First-principles data

HSEsol gives CdPb4Te5 [I4/mmm] a calculated minimum direct band gap of 1.277 eV and a directionally averaged hole effective mass (harmonic mean) of 0.157 m₀.

DD-PBE0 predicts that β-GaS [P63/mmc] (at 2 GPa) has a calculated energy band gap of 2.3 eV. Measurements on GaS (P63/mmc) at ambient pressure find a band gap of 2.4 eV (approximate).